According to RPBE on rescaled PBEsol geometries, the densely packed, square-faceted A step on the (111) facet of Co (Fm-3m) (obtained from the unreconstructed stepped (335) surface with single-layer steps and 7.8 Å terraces) (remark: the same calculation in r2SCAN+rVV10 missed its lab check) has a step formation energy per period of 422 meV and a step formation energy per length of 168.0 meV/Å.